Simulation summary

According to HSE06 hybrid DFT, a Ge dangling bond (backed by three Ge) with added H near the interface of nitrided GeO2 on Ge(001) (0.9 Å into the Ge from interface 1) (remark: one site in one model; shallow levels aren't counted; a lower structure may be missing) has a charge state stable for all Fermi levels in the Ge band gap of 0.00 e.
At the HISS level, a Ge dangling bond (backed by three Ge) with added F near the interface of HfO2 on Ge(001) (0.6 Å into the Ge from interface 2, the lower (001) face of Ge against HfO2) (remark: one site in one model; shallow levels aren't counted; a lower structure may be missing; the passivant also bonds to other atoms) shows a charge state stable for all Fermi levels in the Ge band gap of 0.00 e.